Within PET-OMat-S (machine-learned potential), C4H12Cl2CoN20 (P4nc) (at 4 GPa) (remark: without LO-TO splitting) is found to have a top zone-centre optical mode of 3496 cm^-1.

Within DFT (PBEsol), Ni3Ba (#166) (remark: without LO-TO splitting) is found to have a top zone-centre optical mode of 272 cm^-1.

GaW2C (#166) was studied in HSE06 hybrid DFT (remark: without LO-TO splitting), where its top zone-centre optical mode equals 696 cm^-1.

ZnHgSSe (#186) was studied in DFT (PBEsol) (remark: without LO-TO splitting), where its top zone-centre optical mode equals 320 cm^-1.